We ran DFT-LDA on Hf3Al2B4 (space group R32) (uniaxially strained by +1.6% along [1-100]) and found that its theoretical E_gap is 0.00 eV.
When LaYPdZn (space group Amm2) is calculated with MACE-MPA-0 (machine-learned potential), the lowest zone-centre optic mode frequency (negative when imaginary) is 72.87 cm-1.
We ran PET-OMAD-S (machine-learned potential) on InGa2Sn (space group Fm-3m) and found that its lowest zone-centre optic mode frequency (negative when imaginary) is 77.82 cm-1.
We ran PET-OMat-S+D3(BJ) (machine-learned potential) on LaYO3 (space group P-6m2) and found that its average lattice thermal conductivity at 300 K is 10.16 W/m-K, its lattice thermal conductivity perpendicular to the c axis at 300 K is 8.187 W/m-K, its κ_L,c(300 K) is 14.11 W/m-K and its isotopically pure lattice thermal conductivity κ_pure at 300 K, averaged over x, y and z is 10.16 W/m-K.
When Ba2HfPtO6 (space group Fm-3m) is calculated with M05, the theoretical smallest direct gap is 4.819 eV.
We ran PET-OMAD-S (machine-learned potential) on fluorite-type CoSi2 (space group Fm-3m) (-1% biaxial strain in the (001) plane) and found that its E(ε) − E(0) is 2.157 meV per atom and its avg. in-plane stress (+ = tension) is -2.754 GPa.
We ran DFT (r2SCAN) on In5P4As (space group Imm2) and found that its hole conductivity effective mass (directional harmonic mean) is 0.151 m₀.
We ran rev-vdW-DF2 on Sc2GeS (space group R-3m) and found that its ΔH_f is -1.46 eV/atom.
When LaPO3 (space group R3m) (in the LaAsO3 lattice) is calculated with HSE06+BSE (remark: doubtful), the binding energy of the lowest Q = 0 exciton is 1.297 eV, the E_X (lowest bright state) is 3.402 eV and the refractive index n at 589 nm with electron-hole interaction is 1.929.
We ran AM05 on Sc2SiTe (space group R-3m) and found that its ΔH_f is -0.97 eV/atom.
We ran DFT (r2SCAN) on Mg2CdN2 (space group I4/mmm) and found that its ΔH_f is -0.41 eV/atom.
When ZrNb4 (space group C2/m) is calculated with DFT (r2SCAN), the DOS near E_F (about ±0.2 eV) is 1.506 states/eV per atom.
When CsAlTe2 (space group I4/mcm) is calculated with B3PW91, the theoretical smallest direct gap is 3.372 eV.
When CdSb2 (space group Pna2_1) is calculated with DFT (PBEsol), the ΔH_f is 0.04 eV/atom.
We ran DD-r2SCANH on LiSrBi (space group P4/nmm) and found that its theoretical E_gap is 1.34 eV.
Measurements on CdGeAs2 (I-42d) find a formation enthalpy of -64.8 kJ/mol. We ran optB86b-vdW on chalcopyrite CdGeAs2 (space group I-42d) (remark: doubtful: it includes the strain energy of another functional's geometry) and found that its ΔH_f is -0.04 eV/atom.
When CuAl2-type Ta2Ni (space group I4/mcm) (+3% equibiaxial strain in (001), other strain components zero) is calculated with BEEF-vdW, the DOS near E_F (about ±0.2 eV) is 1.031 states/eV per atom, the E(ε) − E(0) is 41.16 meV per atom and the avg. in-plane stress (+ = tension) is 13.14 GPa.
When Ni2CuAl (space group I-4m2) is calculated with DFT (r2SCAN), the theoretical E_gap is 0.00 eV.
When RbY2CsS4 (space group P-6m2) is calculated with hybrid DFT (HSE06), the theoretical E_gap is 3.25 eV.
We ran DFT (r2SCAN) on ZrTiPt (space group I4mm) and found that its resistivity–mean free path product in the basal plane is 11.00 10⁻¹⁶ Ω m² and its product of resistivity and electron mean free path along the c direction is 15.53 10⁻¹⁶ Ω m².
When Sr2CoAuP (space group P4/mmm) is calculated with hybrid DFT (HSE06), the DOS near E_F (about ±0.2 eV) is 0.377 states/eV per atom, the single-crystal elastic constant C11 is 104.2 GPa, the single-crystal elastic constant C12 is 16.53 GPa, the single-crystal elastic constant C13 is -0.80 GPa, the single-crystal elastic constant C33 is 208.7 GPa and the single-crystal elastic constant C44 is -0.59 GPa.
We ran HSE06+D3 on SiGeCl4 (space group Pmn2_1) (biaxially strained by +2% in the (100) plane) and found that its longest Ge–X distance (X = first-shell neighbor) is 2.407 Å and its strain component in the direction normal to (100) is -0.230 %.
When CsRbCaF4 (space group I4mm) is calculated with DFT (PBEsol), the average electron effective mass is 0.48 m₀.
When BaCaOSe (space group P6_3mc) is calculated with LC-ωPBE, the incompressibility is 48 GPa.